Relaxed structures from a DFT study of N on O's site next to Zr on Si's site in SiO2 (P3221)

They can include metastable forms and reference structures, such as a clean host or a free molecule. Learned potentials proposed many of the starting structures, and made any amorphous part.

A periodic cell (NO95Si47Zr, charge +2, net moment 1 μB), relaxed in r2SCAN:
144
Lattice="-12.2978 4.2601 0 -2.4596 -12.7802 0 7.3787 4.2601 10.8319" pbc="T T T"
Si -1.094 -2.027 0.019
Si -8.418 -6.363 0.061
Si -3.696 -6.171 0.057
O -2.154 -6.015 0.511
O -4.849 -9.92 0.588
O -6.915 -6.254 0.603
O -9.498 -1.982 0.631
O -4.599 -1.738 0.564
O -7.061 2.581 0.6
O -2.382 -10.363 0.656
O -11.662 -5.917 0.725
O -11.99 2.571 0.739
O -12.071 -2.636 1.013
O -2.158 -2.528 1.123
O -9.501 1.817 1.066
O -4.673 1.771 1.147
O -7.016 -2.525 1.174
O -9.325 -6.786 1.323
O -4.505 -6.735 1.333
Si -3.812 -10.499 1.639
Si -1.18 -6.48 1.72
Si -3.611 -2.224 1.746
Si -8.47 -2.354 1.837
Si -10.91 2.018 1.806
Si -6.125 2.043 1.799
Si -10.796 -6.571 1.949
Si -6.011 -6.581 1.911
O -1.721 0.809 2.164
O -1.709 -7.835 2.394
O -4.172 -3.562 2.448
O -11.376 0.581 2.377
O -6.672 0.667 2.429
O -11.382 -7.963 2.495
O -8.972 -3.723 2.522
O -6.485 -7.936 2.649
O -1.036 -5.331 2.824
O -3.488 -1.046 2.848
O -3.514 -9.617 2.92
O -8.46 -1.184 2.946
O -6.049 -5.354 2.958
O 1.525 -1.204 3.038
O -6.034 3.159 2.963
O -10.816 -5.494 3.14
Si -2.546 0.123 3.418
Si -0.079 -4.228 3.518
Si -2.577 -8.482 3.587
Si -5.078 -4.235 3.601
Si -7.549 -0.021 3.595
Si -7.562 -8.538 3.708
Si -9.926 -4.276 3.709
Si -9.83 4.191 3.691
O -0.973 -3.02 4.101
O -3.582 -7.418 4.24
O -10.927 -3.122 4.227
O -3.495 1.178 4.197
O -8.485 -7.346 4.286
O -6.002 -3.132 4.327
O -8.518 1.057 4.297
O 1.518 1.094 4.282
O -1.478 -0.467 4.478
O -1.59 -9.146 4.669
O -4.1 -4.883 4.712
O 0.755 -4.881 4.731
O -6.558 -0.612 4.735
O -9.018 -4.825 4.923
O -8.899 3.56 4.872
O -4.358 3.521 4.959
Si -1.02 -1.836 5.192
Si -3.592 -6.262 5.368
Si 1.293 -6.25 5.38
Si -6.077 -1.975 5.437
Si 1.38 2.273 5.375
Si -8.513 -6.254 5.482
Si -8.553 2.111 5.516
Si -3.696 2.145 5.479
O -2.086 -6.09 5.903
O 0.381 -1.595 5.944
O -9.524 -1.754 5.978
O -7.026 -6.046 6.06
O -4.633 -1.713 6.135
O -2.255 2.461 6.128
O 2.804 2.522 6.082
O -7.148 2.053 6.326
O -2.063 -2.269 6.356
O 0.299 1.836 6.496
O -4.545 -6.73 6.582
O 0.344 -6.722 6.6
O 2.671 -2.589 6.63
O -7.08 -2.396 6.632
O -4.631 1.456 6.654
O -7.037 6.001 6.654
Si -1.164 -6.543 7.145
Si -3.474 -2.304 7.071
Si -6.003 -6.486 7.22
Si -8.584 -2.251 7.179
Si 1.216 -2.203 7.189
Si -1.121 2.059 7.194
Si 3.781 1.989 7.253
Si -6.024 1.775 7.424
O -3.807 -3.764 7.654
O -1.646 -7.932 7.811
O 0.532 -3.544 7.76
O 3.233 -7.879 7.861
O -1.535 0.63 7.871
O 3.239 0.604 7.886
O -4.041 4.923 7.905
O -1.269 -5.386 8.269
O -5.916 -5.278 8.304
O 3.66 -5.337 8.325
O -3.359 -1.244 8.399
O 1.31 -1.113 8.38
O -5.888 3.056 8.38
O -1.084 3.145 8.38
O 3.832 3.109 8.415
O -6.423 0.464 8.491
Si -4.855 -4.194 8.835
Si -0.343 -4.248 8.915
Si 2.335 -8.545 9.035
Si -2.328 -0.086 9.023
Si 2.241 0.038 9.025
Si -4.948 4.21 9.021
Si -0.138 4.302 9
Si 4.426 -4.292 9.225
O -5.533 -2.765 9.236
O 1.303 1.215 9.602
O -1.054 5.496 9.576
O 1.429 -7.408 9.727
O -1.243 -3.142 9.674
O 3.594 -3.029 9.691
O -3.54 0.809 9.737
O -5.852 5.295 9.776
Zr -5.003 -1.047 9.926
O 0.601 -4.915 10.025
O -4.078 -4.774 10.119
O -3.951 3.46 10.058
O 5.79 3.586 10.125
O -1.477 -0.67 10.239
O 0.737 3.693 10.217
O 3.109 -0.552 10.268
N 5.229 -5.159 10.583
Si 1.154 -6.217 10.764
Si -3.56 2.117 10.813
Si 1.298 2.298 10.807
Si -1.121 6.603 10.753

A periodic cell (NO95Si47Zr, charge +1), relaxed in r2SCAN:
144
Lattice="-12.2978 4.2601 0 -2.4596 -12.7802 0 7.3787 4.2601 10.8319" pbc="T T T"
Si -3.665 -6.213 0.016
Si -10.949 -2.137 0.004
Si -8.45 -6.372 0.063
O -2.418 -10.501 0.441
O -2.142 -6.055 0.535
O -6.936 -6.23 0.575
O -9.464 -1.996 0.573
O -4.59 -1.729 0.587
O -7.073 2.587 0.607
O -4.869 -9.904 0.681
O -11.975 2.541 0.711
O -11.69 -5.981 0.772
O -12.006 -2.493 1.149
O -2.145 -2.542 1.095
O -4.692 1.741 1.142
O -9.5 1.805 1.088
O -7.002 -2.535 1.19
O -9.321 -6.812 1.344
O -4.517 -6.796 1.259
Si -3.67 -10.513 1.549
Si -1.173 -6.444 1.771
Si -8.477 -2.361 1.811
Si -3.576 -2.207 1.751
Si -10.919 2.014 1.811
Si -6.131 2.037 1.798
Si -6.004 -6.586 1.857
Si -10.798 -6.597 1.966
O -1.614 0.803 2.139
O -11.4 0.594 2.409
O -6.697 0.665 2.421
O -11.365 -7.991 2.533
O -1.587 -7.792 2.522
O -8.993 -3.724 2.499
O -4.136 -3.527 2.485
O -6.515 -7.916 2.614
O -1.13 -5.243 2.838
O -3.413 -1.014 2.828
O -3.387 -9.635 2.852
O -6.004 -5.353 2.899
O -8.489 -1.186 2.915
O 1.497 -1.193 3.03
O -6.03 3.147 2.966
O -10.803 -5.519 3.162
Si -2.467 0.165 3.384
Si -0.121 -4.203 3.543
Si -2.538 -8.504 3.6
Si -5.061 -4.242 3.593
Si -7.574 -0.033 3.579
Si -7.562 -8.531 3.689
Si -9.926 -4.283 3.701
Si -9.851 4.185 3.702
O -3.434 1.224 4.142
O -3.588 -7.452 4.219
O -10.93 -3.138 4.23
O -0.982 -2.987 4.157
O -8.498 -7.357 4.286
O -6.014 -3.168 4.326
O -8.543 1.04 4.288
O 1.501 1.087 4.3
O -1.454 -0.43 4.503
O -4.102 -4.915 4.706
O 0.713 -4.902 4.731
O -6.577 -0.641 4.702
O -1.632 -9.17 4.757
O -8.992 -4.819 4.903
O -8.935 3.543 4.885
O -4.32 3.549 4.927
Si -1.033 -1.798 5.242
Si -3.592 -6.3 5.347
Si 1.281 -6.261 5.375
Si -6.098 -1.996 5.424
Si -3.67 2.163 5.439
Si 1.344 2.235 5.423
Si -8.512 -6.253 5.471
Si -8.564 2.095 5.509
O -2.091 -6.122 5.902
O -7.018 -6.068 6.039
O -9.539 -1.747 5.961
O 0.37 -1.58 5.997
O -4.653 -1.732 6.112
O -2.243 2.467 6.128
O 2.771 2.488 6.122
O -7.142 2.07 6.274
O -2.091 -2.211 6.401
O 0.273 1.754 6.542
O -4.542 -6.777 6.559
O 0.34 -6.743 6.6
O 2.664 -2.612 6.623
O -7.107 -2.4 6.613
O -4.628 1.466 6.583
O -7.041 6.029 6.65
Si -1.165 -6.557 7.148
Si -3.517 -2.29 7.097
Si -5.999 -6.529 7.195
Si -8.602 -2.223 7.181
Si 1.229 -2.208 7.218
Si -1.152 2.029 7.225
Si 3.784 1.994 7.276
Si -6.02 1.755 7.375
O -3.827 -3.77 7.652
O -1.643 -7.939 7.832
O 3.214 -7.865 7.842
O 0.539 -3.544 7.793
O -1.647 0.642 7.928
O 3.284 0.602 7.927
O -4.044 4.879 7.865
O -1.259 -5.391 8.262
O -5.904 -5.344 8.292
O 3.631 -5.307 8.302
O -5.884 3.034 8.343
O -3.467 -1.246 8.425
O 1.353 -1.117 8.403
O -6.418 0.452 8.38
O -1.08 3.136 8.389
O 3.828 3.128 8.423
Si -4.881 -4.223 8.826
Si -0.339 -4.263 8.936
Si 2.351 -8.533 9.036
Si -4.947 4.178 8.993
Si -0.136 4.287 9.015
Si -2.453 -0.1 9.068
Si 2.281 0.029 9.058
Si 4.465 -4.29 9.202
O -5.63 -2.849 9.216
O 3.64 -2.963 9.568
O 1.332 1.208 9.621
O -1.057 5.474 9.598
O -1.258 -3.167 9.687
O -5.845 5.272 9.746
O 1.473 -7.403 9.767
O -3.64 0.786 9.815
O 0.598 -4.933 10.048
Zr -5.184 -1.145 10.012
O -3.945 3.448 10.034
O -4.092 -4.798 10.111
O 5.817 3.561 10.09
O -1.55 -0.695 10.244
O 0.743 3.679 10.229
O 3.139 -0.548 10.309
N 5.204 -4.953 10.609
Si 1.184 -6.215 10.808
Si 6.299 2.212 10.821
Si 1.314 2.291 10.823
Si -1.131 6.593 10.763

A periodic cell (NO95Si47Zr, net moment 1 μB), relaxed in r2SCAN:
144
Lattice="-12.2978 4.2601 0 -2.4596 -12.7802 0 7.3787 4.2601 10.8319" pbc="T T T"
Si -6.053 -10.494 0.001
Si -8.427 -6.283 0.035
Zr -13.331 -6.127 0.031
Si -11.015 -2.056 0.011
O -6.943 -6.002 0.598
O -2.172 -5.984 0.567
O -4.629 -1.781 0.64
O -12.01 2.502 0.621
O -7.08 2.499 0.623
O -4.594 -10.265 0.654
O -11.537 -5.841 0.703
O -9.571 -1.775 0.672
O -9.547 1.76 1.146
O -4.549 -6.721 1.226
O -12.026 -2.547 1.169
O -7.09 -2.488 1.154
O -2.174 -2.492 1.171
O -4.607 1.809 1.165
O -9.266 -6.853 1.306
O -2.207 -11.02 1.436
Si -1.209 -6.54 1.745
Si -6.027 -6.508 1.832
Si -3.641 -2.288 1.815
Si -8.538 -2.25 1.82
Si -11.009 2.002 1.783
Si -6.074 2.026 1.794
Si -3.713 -10.772 1.918
Si -10.736 -6.543 1.902
O -11.505 -7.891 2.371
O -6.564 -7.898 2.449
O -1.765 -7.943 2.353
O 0.758 -3.639 2.427
O -6.581 0.638 2.438
O -4.15 -3.677 2.462
O -9.024 -3.64 2.478
O -1.852 0.628 2.476
O -1.126 -5.429 2.924
O 1.357 -1.113 2.921
O -6.025 -5.404 3.014
O -3.62 -1.199 3.011
O -8.453 -1.121 2.975
O -6.021 3.154 2.951
O -3.7 -9.628 3.065
O -10.713 -5.539 3.165
Si -10.005 4.303 3.542
Si -7.525 -8.502 3.603
Si -2.664 -8.504 3.589
Si -0.184 -4.286 3.572
Si -7.508 0.024 3.61
Si -9.882 -4.266 3.694
Si -5.086 -4.255 3.651
Si -2.713 -0.038 3.659
O -8.45 -7.344 4.244
O -3.52 -7.292 4.2
O -1.104 -3.137 4.234
O -8.439 1.176 4.25
O 1.369 1.192 4.191
O -10.898 -3.164 4.281
O -6.011 -3.097 4.284
O -3.65 1.082 4.334
O -1.701 -9.111 4.739
O 0.753 -4.916 4.726
O -9.087 3.694 4.716
O -4.173 -4.86 4.842
O -6.556 -0.586 4.763
O -1.707 -0.636 4.772
O -4.144 3.631 4.767
O -8.897 -4.795 4.861
Si -3.604 -6.251 5.426
Si 1.301 -6.269 5.406
Si -8.489 -6.249 5.434
Si -6.063 -1.964 5.44
Si -1.144 -2.012 5.395
Si -8.529 2.338 5.369
Si -3.659 2.252 5.448
Si 1.283 2.281 5.381
O 0.325 -1.754 6.008
O -9.543 -1.727 6.039
O 2.733 2.519 6.045
O -7.066 2.693 5.957
O -7.022 -6.107 6.075
O -2.15 -5.997 6.071
O -4.601 -1.759 6.098
O -2.199 2.457 6.094
O 0.276 1.749 6.53
O -4.574 -6.887 6.555
O 0.308 -6.766 6.578
O -2.115 -2.507 6.584
O -7.084 -2.409 6.609
O 2.794 -2.421 6.562
O -4.673 1.804 6.622
O -7.085 6.053 6.56
Si -6.027 -6.66 7.213
Si -1.145 -6.513 7.227
Si -3.579 -2.314 7.224
Si -8.556 -2.199 7.23
Si 1.323 -2.217 7.196
Si -1.162 1.964 7.232
Si 3.752 2.031 7.201
Si -6.161 2.096 7.153
O -6.867 0.722 7.617
O -4.054 -3.757 7.774
O 0.81 -3.608 7.836
O -4.144 4.756 7.849
O -1.678 -7.895 7.862
O 3.247 -7.851 7.875
O -1.658 0.572 7.892
O 3.243 0.652 7.865
O -5.918 -5.565 8.384
O -1.047 -5.393 8.387
O 3.725 -5.327 8.391
O -3.51 -1.237 8.442
O 1.358 -1.093 8.358
O -6.107 3.115 8.404
O -1.064 3.09 8.39
O 3.821 3.161 8.353
Si -5.025 -4.347 8.929
Si 4.581 -4.046 8.895
Si 2.306 -8.496 9.018
Si -0.105 -4.242 9.01
Si 2.275 0.059 9.018
Si -5.106 4.215 9.034
Si -0.156 4.264 9.023
Si -2.574 -0.065 9.068
O -5.994 -3.174 9.425
O 3.594 -2.954 9.571
O 1.322 1.215 9.615
O -1.109 5.408 9.644
O 1.372 -7.363 9.681
O -1.044 -3.114 9.676
O -3.525 1.078 9.69
O -6.006 5.395 9.663
N -6.56 -0.086 10.096
O -4.127 -4.864 10.177
O 0.841 -4.848 10.17
O -1.635 -0.654 10.246
O 3.17 -0.504 10.246
O -4.181 3.575 10.19
O 5.688 3.636 10.174
O 0.774 3.69 10.216
Si 3.712 -1.912 10.817
Si 1.285 2.288 10.825
Si 6.204 2.256 10.824
Si -1.162 6.522 10.816
